DFT results

formula & symmetry & case & method & result & experiment \\
\hline
Lu2ZrO5 & C2/c & - & r2SCAN & volumetric mass density 7.90 g/cm^3; energy relative to the most stable decomposition products 66 meV/atom; cohesive energy E$_{c}$ 7.33 eV atom⁻¹ & - \\
ordered AgGa$_{0.5}$Al$_{0.5}$Te$_{2}$ & No. 82 & - & r2SCAN & volumetric mass density 5.56 g/cm^3; energy relative to the most stable decomposition products 1 meV/atom; cohesive energy E$_{c}$ 3.04 eV atom⁻¹ & - \\
MnCuAl2 & P4/mmm & - & r2SCAN & volumetric mass density 5.37 g/cm^3; energy relative to the most stable decomposition products -2 meV/atom; cohesive energy E$_{c}$ 3.86 eV atom⁻¹; density of states at the Fermi level 0.30 per eV per atom & - \\
V$_{2}$SrO$_{6}$ & No. 62 & - & r2SCAN+U & volumetric mass density 4.22 g/cm^3; energy relative to the most stable decomposition products -5 meV/atom & - \\
moncheite (PtTe$_{2}$) & - & spin-restricted & r2SCAN & volumetric mass density 9.52 g/cm^3; cohesive energy E$_{c}$ 3.84 eV atom⁻¹; density of states at the Fermi level 0.383 per eV per atom & PtTe2 (CdI2 type, P-3m1): density = 9.8 g/cm³ (single crystal, slightly Pt-deficient, trace S, hydrostatic weighing) \\
La$_{2}$SrO$_{4}$ & No. 227 & - & r2SCAN & volumetric mass density 5.19 g/cm^3; energy relative to the most stable decomposition products 72 meV/atom; cohesive energy E$_{c}$ 6.41 eV atom⁻¹ & - \\
PdZrSi & No. 62 & - & r2SCAN & volumetric mass density 7.61 g/cm^3; energy relative to the most stable decomposition products -110 meV/atom; cohesive energy E$_{c}$ 5.86 eV atom⁻¹; density of states at the Fermi level 0.07 per eV per atom & - \\
GaHf$_{3}$O & No. 63 & - & PBEsol & volumetric mass density 12.95 g/cm^3; energy relative to the most stable decomposition products 14 meV/atom; density of states at the Fermi level 0.47 per eV per atom & - \\
Ga$_{2}$Sr$_{2}$S$_{5}$ & No. 61 & - & r2SCAN+rVV10 & volumetric mass density 3.79 g/cm^3; energy relative to the most stable decomposition products 1 meV/atom; cohesive energy E$_{c}$ 4.45 eV atom⁻¹ & - \\
ZrNbB3 & Cmcm & - & r2SCAN & volumetric mass density 6.70 g/cm^3; energy relative to the most stable decomposition products 25 meV/atom; cohesive energy E$_{c}$ 7.09 eV atom⁻¹; density of states at the Fermi level 0.15 per eV per atom & - \\
SnHfO$_{4}$ & No. 65 & - & r2SCAN+rVV10 & volumetric mass density 8.15 g/cm^3; energy relative to the most stable decomposition products 33 meV/atom; cohesive energy E$_{c}$ 6.47 eV atom⁻¹ & - \\
Bi$_{3}$Sn$_{3}$La$_{2}$ & No. 47 & - & r2SCAN+rVV10 & volumetric mass density 8.98 g/cm^3; energy relative to the most stable decomposition products 57 meV/atom; cohesive energy E$_{c}$ 3.91 eV atom⁻¹; density of states at the Fermi level 0.64 per eV per atom & - \\
Ge5As2Te8 & P-3m1 & - & r2SCAN+D4 & volumetric mass density 6.30 g/cm^3; energy relative to the most stable decomposition products 46 meV/atom & density = 6.3 g/cm³ (trigonal, X-ray density) \\
SiTeS & P21/c & - & r2SCAN+D4 & volumetric mass density 3.52 g/cm^3; energy relative to the most stable decomposition products 26 meV/atom & - \\
ZnSr$_{2}$Ge$_{2}$OS$_{6}$ & No. 113 & - & r2SCAN+rVV10 & volumetric mass density 3.62 g/cm^3; energy relative to the most stable decomposition products -41 meV/atom; cohesive energy E$_{c}$ 4.36 eV atom⁻¹ & density = 3.61 g/cm³ (tetragonal, experimental density) \\
AuIn & Pm-3m & - & r2SCAN & volumetric mass density 12.51 g/cm^3; energy relative to the most stable decomposition products 179 meV/atom; cohesive energy E$_{c}$ 3.01 eV atom⁻¹; density of states at the Fermi level 0.39 per eV per atom & - \\
InIr2O6 & P21/m & - & r2SCAN & volumetric mass density 9.56 g/cm^3; energy relative to the most stable decomposition products 88 meV/atom; cohesive energy E$_{c}$ 4.80 eV atom⁻¹ & - \\
Nd2MnPdO6 & P21/c & - & r2SCAN+U & volumetric mass density 7.34 g/cm^3; energy relative to the most stable decomposition products 52 meV/atom & - \\
Zr2MnFe3 & R-3m & - & r2SCAN & volumetric mass density 7.41 g/cm^3; energy relative to the most stable decomposition products 6 meV/atom; cohesive energy E$_{c}$ 4.95 eV atom⁻¹; density of states at the Fermi level 0.33 per eV per atom & - \\
Al$_{3}$ZnMg$_{2}$ & No. 166 & - & r2SCAN & volumetric mass density 3.02 g/cm^3; energy relative to the most stable decomposition products 24 meV/atom; cohesive energy E$_{c}$ 2.64 eV atom⁻¹; density of states at the Fermi level 0.42 per eV per atom & - \\
In3Te2 & R-3m & - & r2SCAN+rVV10 & volumetric mass density 5.83 g/cm^3; energy relative to the most stable decomposition products 123 meV/atom; cohesive energy E$_{c}$ 2.82 eV atom⁻¹; density of states at the Fermi level 0.39 per eV per atom & - \\
NdPrSb$_{4}$ & No. 12 & - & rev-vdW-DF2 & volumetric mass density 7.26 g/cm^3; energy relative to the most stable decomposition products 0 meV/atom; density of states at the Fermi level 0.28 per eV per atom & - \\
hexagonal Sm2NiAs2 & No. 194 & - & r2SCAN & volumetric mass density 7.77 g/cm^3; energy relative to the most stable decomposition products 34 meV/atom; density of states at the Fermi level 0.25 per eV per atom & - \\
KMgSb & P4/nmm & - & r2SCAN & volumetric mass density 3.21 g/cm^3; energy relative to the most stable decomposition products -125 meV/atom; cohesive energy E$_{c}$ 2.45 eV atom⁻¹ & - \\
V$_{3}$ZnO$_{7}$ & No. 62 & - & r2SCAN+U & volumetric mass density 4.09 g/cm^3; energy relative to the most stable decomposition products 40 meV/atom & - \\
orthorhombic ε-Ga$_{2}$O$_{3}$ & - & - & r2SCAN & volumetric mass density 6.13 g/cm^3; energy relative to the most stable decomposition products 16 meV/atom; cohesive energy E$_{c}$ 4.91 eV atom⁻¹ & Ga2O3 (α (corundum), R-3c): density = 6.4762 g/cm³ (297 K, X-ray density); Ga2O3 (β, monoclinic, C2/m): cohesive energy = 4.9031 eV per atom (0 K) \\
Ni$_{3}$Ta$_{2}$Se$_{8}$ & No. 55 & - & r2SCAN & volumetric mass density 6.92 g/cm^3; energy relative to the most stable decomposition products -34 meV/atom; cohesive energy E$_{c}$ 4.54 eV atom⁻¹ & - \\
V$_{3}$Ti$_{4}$ & No. 11 & - & r2SCAN & volumetric mass density 5.04 g/cm^3; energy relative to the most stable decomposition products 8 meV/atom; cohesive energy E$_{c}$ 4.68 eV atom⁻¹; density of states at the Fermi level 0.87 per eV per atom & - \\
Bi2GeTe4 & R-3m & - & optB86b-vdW & volumetric mass density 7.34 g/cm^3; energy relative to the most stable decomposition products 4 meV/atom & density = 7.54 g/cm³ (hexagonal, experimental density) \\
Sn$_{8}$PdNi$_{7}$ & No. 2 & - & r2SCAN & volumetric mass density 8.75 g/cm^3; energy relative to the most stable decomposition products 10 meV/atom; cohesive energy E$_{c}$ 4.16 eV atom⁻¹; density of states at the Fermi level 0.46 per eV per atom & - \\
AlCdAgTe$_{3}$ & No. 122 & - & r2SCAN+rVV10 & volumetric mass density 5.50 g/cm^3; energy relative to the most stable decomposition products 6 meV/atom; cohesive energy E$_{c}$ 3.04 eV atom⁻¹ & - \\
ω-Al$_{7}$Cu$_{2}$Rh & - & - & r2SCAN & volumetric mass density 4.64 g/cm^3; energy relative to the most stable decomposition products 9 meV/atom; cohesive energy E$_{c}$ 4.24 eV atom⁻¹; density of states at the Fermi level 0.23 per eV per atom & - \\